First-principles data

[HSE] CaMg2Cu2 (space group #139): electronic density of states near the Fermi level (within about 0.4 eV) = 0.386 states/eV per atom
[GGA-PBEsol] ZrTa3Ir4Si4 (space group #6), Mn_Ta defect (next to 6 Ir, 5 Si and 4 Ta), 1 in 6: electronic density of states near the Fermi level (within about 0.4 eV) = 0.482 states/eV per atom, spin polarisation near the Fermi level = 4.64 %, net μ_spin per cell = 2.332 Bohr magnetons, largest atomic spin magnetic moment = 2.901 Bohr magnetons
[TM] Ti5Co3 (space group P63/mcm), neutral Ti vacancy (8-fold site), 32-atom cell: electronic density of states near the Fermi level (within about 0.4 eV) = 1.110 states/eV per atom
[r²SCAN+SOC] Hf6PtSn (space group Pm-3), Cu substituting for Pt, 1 in 4: electronic density of states near the Fermi level (within about 0.4 eV) = 0.855 states/eV per atom
[LDA] Hf3S2SeTe3 (space group #8), neutral Te_S defect (site 2 of 2), 27-atom cell: electronic density of states near the Fermi level (within about 0.4 eV) = 0.216 states/eV per atom
[rev-vdW-DF2] La2PtAl3 (space group R-3m): electronic density of states near the Fermi level (within about 0.4 eV) = 0.602 states/eV per atom
[optB88-vdW] MgAgZn2Se4 (space group #121), Au_Zn defect, 1 in 8: electronic density of states near the Fermi level (within about 0.4 eV) = 0.524 states/eV per atom
[r²SCAN+SOC] Ir5AuZn6 (space group #71): electronic density of states near the Fermi level (within about 0.4 eV) = 0.498 states/eV per atom